Computed values

1. IrPtO4 in P-421m, (100) facet, 4.6 Å thin film: DFT-PBE work function 6.44 eV
2. GaAl2 in Immm, (001) facet, 17.4 Å thin film: rev-vdW-DF2 work function 4.35 eV
3. NiO in P42/mmc, (101) surface, 7.3 Å film: DFT-PBEsol work function 5.14 eV [measured: NiO (Fm-3m): work function 4.87 eV (Richardson constant A = 9.1e-2 A/cm2/K2, thermionic emission)]
4. RhPb2 in I4/mcm, (101) facet, 4.5 Å thin film: DFT-PBE work function 4.06 eV